[harmonic transition-state theory on optB88-vdW//rev-vdW-DF2] CH2CHCH2* + O* -> CH2CHCH* + OH* on Rh (211) (remark: the same calculation in rev-vdW-DF2 missed its lab check on barriers): base-10 logarithm of the per-site forward rate constant in s⁻¹ at 200 °C and unit coverages = -4.3, base-10 logarithm of the per-site forward rate constant in s⁻¹ at 300 °C and unit coverages = -1.4, base-10 logarithm of the per-site forward rate constant in s⁻¹ at 400 °C and unit coverages = 0.6, log10 k_b (s⁻¹ per site, unit coverages) at 300 °C = 0.8
[harmonic transition-state theory on RPBE//rev-vdW-DF2] conversion of adsorbed Ti(CH3)Cl3 and adsorbed SiH3 into adsorbed Ti(CH3)Cl2 and adsorbed SiH3Cl on Si-terminated C54-TiSi2(111): base-10 logarithm of the per-site forward rate constant in s⁻¹ at 200 °C and unit coverages = -1.8, base-10 logarithm of the per-site forward rate constant in s⁻¹ at 300 °C and unit coverages = 0.8, base-10 logarithm of the per-site forward rate constant in s⁻¹ at 400 °C and unit coverages = 2.6